{"formula": "BaSi6", "sg": "Cmcm", "case": "Ga_Si (site 2 of 3), substituted fraction x = 1/36", "xc": "r²SCAN+SOC", "density of states within about 0.4 eV of the Fermi energy [states/eV per atom]": 0.300}
{"formula": "TaW3Al12", "sg": "Immm", "xc": "vdW-DF3-opt1", "density of states within about 0.4 eV of the Fermi energy [states/eV per atom]": 0.496}
{"formula": "Ta3WMo", "sg": "C2/m", "case": "(110) surface, 8.6 Å film", "xc": "DFT (r2SCAN)", "⟨dNN⟩ [angstrom]": 2.639, "z_max − z_min of the slab's atomic positions [angstrom]": 7.328, "closest atom–atom distance [angstrom]": 2.559}
{"formula": "alpha-diarsenic tritelluride", "case": "Re_Te (site 1 of 3), substituted fraction x = 1/18", "xc": "hybrid DFT (HSE06)", "remark": "doubtful: it includes the strain energy of another functional's geometry", "ΔE_sub [eV]": 3.06}
{"formula": "ordered Hf2TiSi1.5Ge0.5", "sg": "Cm", "xc": "rev-vdW-DF2", "computed bandgap [eV]": 0.00}
{"formula": "magnesium aluminium oxide", "sg": "Cmcm", "case": "Na_Al, Na doping level: 8.33%", "xc": "DFT (r2SCAN)", "lattice parameter along the a axis [angstrom]": 2.796, "b lattice parameter [angstrom]": 9.270, "lattice parameter c [angstrom]": 9.439, "average bond length at the dopant site (6 nearest neighbors) [angstrom]": 2.152, "relative change in volume per atom [%]": 2.555}
{"formula": "RuCu6Ni2", "sg": "Immm", "xc": "MACE-MPA-0 (machine-learned potential)", "polycrystalline transverse sound velocity [km s⁻¹]": 2.545, "Debye temperature ΘD from the average sound velocity [K]": 370.9}
{"formula": "WCr5", "sg": "P-1", "xc": "hybrid DFT (HSE06)", "density of states within about 0.4 eV of the Fermi energy [states/eV per atom]": 0.436}